Q: What does r2SCAN+rVV10//rev-vdW-DF2 give for the reaction (Cp)* → cyclo[CCHCHCHCH]* + H* on Co/Si-terminated CoSi(100) precovered with 15.4 Si per nm² (slab cell with a surface area of 1.17 nm²) (remark: the same calculation in rev-vdW-DF2 missed its lab check on clean surfaces' barriers; the surface itself rearranges; the layer rearranges into a higher form than its reference, and a lower one may exist; the slab's lower magnetic state isn't used)?
A: The E_TS − E_IS, with the adsorbed reactant as initial state is 1.84 eV, the E_a,rev (from separately adsorbed products) is 1.60 eV and the difference in gas-referenced transition-state energy between the covered and clean surfaces (covered − clean) is 0.46 eV.

Q: What does r2SCAN+rVV10//rev-vdW-DF2 give for the surface step Ni(CH₂CHCH)(ads) → Ni(ads) + CH₂CHCH(ads) on NiAl(100) with Al termination (remark: the same calculation in rev-vdW-DF2 missed its lab check)?
A: The E_TS − E_IS, with the adsorbed reactant as initial state is 0.66 eV.

Q: What does rev-vdW-DF2 give for ZrCl* → Zr* + Cl* on D0₂₃-ZrAl₃(110), Al termination (remark: this method missed its lab check)?
A: The E_TS − E_IS, with the adsorbed reactant as initial state is 1.24 eV.

Q: What does RPBE//rev-vdW-DF2 give for the surface reaction Co(CO)₃(NO)(a) → Co(CO)₃(a) + NO(a) on Si-terminated CoSi₂(111) with N preadsorbed at 5.4 atoms nm⁻² (slab cell with a surface area of 1.12 nm²) (remark: the surface itself rearranges; the layer rearranges into a higher form than its reference, and a lower one may exist; the layer has a lower arrangement that the search missed; the barrier may be too high, as the path starts above the reactants' lowest state; the saddle has no imaginary mode on a rigid slab; may include a further rebuilding of the surface; the layer is metastable)?
A: The E_TS − E_IS, with the adsorbed reactant as initial state is 1.03 eV.

Q: What does rev-vdW-DF2 give for the loss of one H atom from adsorbed HCHO to the Ru(0001) surface, leaving HCO* and H*, at a CH₂CHCH₂ precoverage of 2.9 per nm² (slab cell with a surface area of 1.02 nm²) (remark: this method missed its lab check on clean surfaces' barriers)?
A: The E_TS − E_IS, with the adsorbed reactant as initial state is 0.15 eV and the difference in gas-referenced transition-state energy between the covered and clean surfaces (covered − clean) is -0.08 eV.

Q: What does rev-vdW-DF2 give for the surface reaction SiCl₃N(CH₃)₂(a) → N(CH₃)₂(a) + SiCl₃(a) on NiSi(010) terminated by both Ni and Si atoms (cell with b < a < c) (remark: this method missed its lab check; a lower path, on which other bonds change too, may exist; only an estimate, as no saddle converged)?
A: The E_TS − E_IS, with the adsorbed reactant as initial state is 0.30 eV and the transition-state energy relative to the gas-phase reactant is -0.37 eV.

Task: estimate the r2SCAN+rVV10//rev-vdW-DF2 result for the surface reaction Ta(CH₃OH)(CH₃O)₄N* → Ta(CH₃O)₄N* + CH₃OH* on the N termination of ε-phase TaN(101̄1) (remark: the same calculation in rev-vdW-DF2 missed its lab check; the barrier may be far too high, as the path may not begin at the reactant's lowest pose).
Answer: E_TS − E_IS, with the adsorbed reactant as initial state 0.49 eV

Task: estimate the RPBE//rev-vdW-DF2 result for the loss of one Cl atom from adsorbed MoOCl₃ to the Mo(110) surface, leaving MoOCl₂* and Cl*, at a CH₃ precoverage of 7.1 per nm² (slab cell with a surface area of 1.12 nm²) (remark: the layer rearranges into a higher form than its reference, and a lower one may exist; the barrier may be too high, as the path starts above the reactants' lowest state; the saddle has no imaginary mode on a rigid slab; an earlier saddle may be higher).
Answer: E_TS − E_IS, with the adsorbed reactant as initial state 1.21 eV

Q: What does rev-vdW-DF2 give for the reaction SiCl3F* → SiCl3* + F* on Si/Ti-terminated C54-TiSi2(131) (axes a < b < c) (remark: this method missed its lab check; the path may rise further; only an estimate, as no saddle converged; further bonds break past the saddle)?
A: The E_TS − E_IS, with the adsorbed reactant as initial state is 0.12 eV and the transition-state energy relative to the gas-phase reactant is -0.64 eV.

Q: What does optB88-vdW//rev-vdW-DF2 give for HCl* dissociation to Cl* and H* on the Al/Ru-terminated RuAl(110) surface (remark: the same calculation in rev-vdW-DF2 missed its lab check; the saddle is mainly another motion than the bond's breaking)?
A: The E_TS − E_IS, with the adsorbed reactant as initial state is 0.02 eV and the transition-state energy relative to the gas-phase reactant is -0.40 eV.

Q: What does RPBE//rev-vdW-DF2 give for the reaction Hf(MeCp)* → Hf(cyclo[C(CH2)CHCHCHCH])* + H* on Hf/N-terminated HfN(100) (remark: the barrier may be too low, as DFT didn't follow the whole path)?
A: The E_TS − E_IS, with the adsorbed reactant as initial state is 0.98 eV.

Task: estimate the rev-vdW-DF2 result for breakdown of Al(CH₃)₂ already adsorbed on cobalt (0001) into Al(CH₃)* and CH₃* (remark: this method missed its lab check).
Answer: E_TS − E_IS, with the adsorbed reactant as initial state 0.02 eV